KCoTaCl7 (No. 131) by r2SCAN+rVV10 (remark: the magnetic order is undecided) -> largest local moment 2.53 Bohr magnetons, volume magnetization μ0M 0.18 T, magnitude of the spin polarization at the Fermi level 20 %
CsCd2PBr2 (No. 115) by HSE06 -> calculated band gap 2.28 eV